DFT results

When the gas-phase dissociative electron attachment e⁻ + AlMe(NHtBu) → AlMe + NHtBu⁻ is calculated with B2GP-PLYP-D3(BJ)//ωB97X-D3(BJ) (remark: not checked against measurements), the thermochemical threshold Eth(0 K) is 2.03 eV.

We ran r²SCAN-D4//ωB97X-D3(BJ) on the gas-phase dissociative ionization e⁻ + Ir(EtCp)(CO) → Ir(EtCp)⁺ + CO + 2 e⁻ (remark: not checked against measurements; a ground state's spin is unsure) and found that its thermochemical threshold Eth(0 K) is 9.69 eV.

When the gas-phase dissociative ionization e⁻ + Rh(Me-amd) → Rh⁺ + Me-amd + 2 e⁻ (Me-amd: N,N'-dimethylacetamidinato) is calculated with B2GP-PLYP-D3(BJ)//ωB97X-D3(BJ) (remark: not checked against measurements; a ground state's spin is unsure; spin-contaminated; an atom's spin-orbit lowering may be too small), the thermochemical threshold Eth(0 K) is 10.38 eV.

We ran ωB97M-V//ωB97X-D3(BJ) on ion-pair dissociation of gaseous In(O2CH) into In⁺ and O2CH⁻ by electron impact (remark: not checked against measurements) and found that its thermochemical threshold Eth(0 K) is 6.78 eV.

We ran CCSD(T)//ωB97X-D3(BJ) on the gas-phase dissociative ionization e⁻ + Se(NCO)2 → Se(NCO)⁺ + NCO + 2 e⁻ (remark: not checked against measurements) and found that its thermochemical threshold Eth(0 K) is 11.59 eV.

When the gas-phase ion-pair formation e⁻ + NiPr → (CH3)2CN⁺ (rearranged) + H⁻ + e⁻ (parent molecule: isopropylnitrene) is calculated with r²SCAN-D4//ωB97X-D3(BJ) (remark: not checked against measurements), the thermochemical threshold Eth(0 K) is 6.87 eV.

We ran r²SCAN-D4//ωB97X-D3(BJ) on gas-phase negative ion formation via e⁻ + MoO2I → MoO2⁻ + I (remark: not checked against measurements) and found that its thermochemical threshold Eth(0 K) is 1.30 eV.

We ran r²SCAN-D4//ωB97X-D3(BJ) on the electron-impact fragmentation of MoSF gas into the cation MoF⁺ and the atomic anion S⁻ (remark: not checked against measurements) and found that its thermochemical threshold Eth(0 K) is 10.80 eV.

When the gas-phase dissociative ionization e⁻ + BMe2(OH2) → BMe2 + H2O⁺ + 2 e⁻ is calculated with r²SCAN-D4//ωB97X-D3(BJ) (remark: not checked against measurements), the thermochemical threshold Eth(0 K) is 12.59 eV.

When the gas-phase electron-impact dissociative ionization RuCl3(NH2) + e⁻ → Cl⁺ + RuCl2(NH2) + 2e⁻ is calculated with CCSD(T)//ωB97X-D3(BJ) (remark: not checked against measurements; some of this molecule's thresholds have a large triples correction), the thermochemical threshold Eth(0 K) is 15.58 eV.

When the gas-phase dissociative electron attachment e⁻ + GeF3(NH2) → GeF3⁻ + NH2 is calculated with ωB97M-V//ωB97X-D3(BJ) (remark: not checked against measurements), the thermochemical threshold Eth(0 K) is 0.01 eV.

When the dissociation of an isolated CHClBr molecule into CHBr and Cl⁻ upon capture of a free electron is calculated with PBE0-D3(BJ)//ωB97X-D3(BJ) (remark: not checked against measurements; a ground state's spin is unsure), the thermochemical threshold Eth(0 K) is 0.42 eV.